ScAg3As2O7N [Cm], close pair by r²SCAN+rVV10 -> M_tot per cell 2 μB, maximum local spin moment 0.817 μB
Ca2GeO4 [Fddd], B substituting for Ge, 1 in 4 by DFT (r2SCAN) -> M_tot per cell 1 μB, maximum local spin moment 0.194 μB
orthorhombic Br2Cl2Re [Immm], sulfur incorporated on the chlorine sublattice (SCl), 1/12 substitution by r²SCAN+D3(BJ) -> M_tot per cell 1 μB, maximum local spin moment 1.198 μB
triclinic In4P3Sb [P1], lead incorporated on the indium sublattice (PbIn) (site 1 of 8), 1/16 substitution by HISS (remark: doubtful) -> M_tot per cell 0.500 μB, maximum local spin moment 0.045 μB
rhombohedral Cs2K2Sb2Zn [R-3m], germanium incorporated on the antimony sublattice (GeSb), 1/8 substitution by PBEsol+U -> M_tot per cell 1 μB, maximum local spin moment 0.229 μB
rhombohedral MgMnO6Sc2 [R-3], copper incorporated on the magnesium sublattice (CuMg), 1/4 substitution by PBEsol+U -> M_tot per cell 13 μB, maximum local spin moment 3.073 μB
Sr2HfTe4 [Pbam], neutral Te vacancy (5-fold site), 28-atom cell by DFT (PBEsol) (remark: doubtful: the moment doesn't fit the electron count, so bands are partly filled on this k-mesh) -> M_tot per cell 0.779 μB, maximum local spin moment 0.041 μB
rhombohedral HNaSeZn [R-3m], copper incorporated on the zinc sublattice (CuZn), 1/8 substitution by r²SCAN+D3(BJ)-ATM -> M_tot per cell 1 μB, maximum local spin moment 0.332 μB
trigonal AlGa2InSe4 [P3m1], mercury incorporated on the aluminum sublattice (HgAl) (next to 1 In and 3 Se), 1/6 substitution by HSE06+D3(BJ) (remark: doubtful) -> M_tot per cell 0.500 μB, maximum local spin moment 0.052 μB
chalcopyrite copper aluminum sulfide, palladium incorporated on the aluminum sublattice (PdAl), 1/8 substitution by r²SCAN+rVV10 (remark: doubtful: the moment doesn't fit the electron count, so bands are partly filled on this k-mesh) -> M_tot per cell 1.667 μB, maximum local spin moment 0.484 μB
α-copper(II) orthovanadate, silicon incorporated on the vanadium sublattice (Si_V), 1/4 substitution by r²SCAN+rVV10 -> M_tot per cell 5 μB, maximum local spin moment 0.695 μB
tetragonal BrC2CsN2Ni [I4/mmm], neutral nitrogen vacancy (VN), 28 atoms/cell by r²SCAN+rVV10 -> M_tot per cell 5 μB, maximum local spin moment 1.617 μB
LuAlO3 [Imma], neutral Lu vacancy, 40-atom cell by DFT (r2SCAN) -> M_tot per cell 3 μB, maximum local spin moment 0.711 μB
Mg2Cd4S3Se3 [P2/m], neutral F interstitial, 24-atom cell by DFT (PBEsol) (remark: doubtful: the moment doesn't fit the electron count, so bands are partly filled on this k-mesh) -> M_tot per cell 0.555 μB, maximum local spin moment 0.153 μB
rhombohedral Co3CuS8 [R-3], aluminum incorporated on the cobalt sublattice (AlCo), 1/6 substitution by hybrid DFT (HSE06) -> M_tot per cell 4 μB, maximum local spin moment 1.077 μB
wurtzite-stannite Cu2MgS4Si, titanium incorporated on the copper sublattice (TiCu), 1/8 substitution by optB88-vdW -> M_tot per cell 2.999 μB, maximum local spin moment 2.061 μB